Crystal; Symmetry; Case; Method; Largest spin moment on one atom [μB]
Pb3FeNb2O9; P-3m1; on the lattice of Ba3FeNb2O9; HSE06 hybrid DFT; 3.631